DFT results

AsPTe$_{3}$, neutral point defect $\mathrm{Te_{P}}$ in a sheet, 30 atoms per supercell, pure elements as reference; MACE-MPA-0 (machine-learned potential); defect formation enthalpy ΔH$_{f}$: 0.05 eV
GaAl$_{6}$BP$_{8}$ [P-42m, No. 111], neutral point defect $\mathrm{Va_{P}}$ (next to 3 Al and 1 Ga), 32 atoms per supercell, pure elements as reference; DFT (PBE); defect formation enthalpy ΔH$_{f}$: 3.58 eV
Zn$_{4}$Se$_{2}$TeS [I-42m, No. 121], neutral point defect $\mathrm{Va_{Se}}$, 32 atoms per supercell, pure elements as reference; PET-OMat-S (machine-learned potential); defect formation enthalpy ΔH$_{f}$: 3.22 eV
ScInAl$_{2}$O$_{6}$ [P-3m1, No. 164], neutral point defect $\mathrm{Al_{i}}$, 30 atoms per supercell, pure elements as reference; DFT (PBEsol) (remark: doubtful); defect formation enthalpy ΔH$_{f}$: 6.22 eV
CoCrS$_{2}$Br$_{2}$, neutral point defect $\mathrm{Va_{Co}}$ in a sheet, 36 atoms per supercell, pure elements as reference; DFT (PBEsol); defect formation enthalpy ΔH$_{f}$: 1.89 eV
TiNbCN [R3m, No. 160], neutral point defect $\mathrm{Va_{C}}$, 28 atoms per supercell, pure elements as reference; DFT (PBEsol); defect formation enthalpy ΔH$_{f}$: 0.92 eV
novgorodovaite (CaCH$_{2}$O$_{3}$Cl), neutral point defect $\mathrm{Va_{C}}$, 32 atoms per supercell, pure elements as reference; DFT (PBEsol); defect formation enthalpy ΔH$_{f}$: 3.16 eV
LaYAl$_{6}$ [P-6m2, No. 187], neutral point defect $\mathrm{Al_{i}}$, 48 atoms per supercell, pure elements as reference; RPBE (remark: doubtful: it includes the strain energy of another functional's geometry); defect formation enthalpy ΔH$_{f}$: 2.48 eV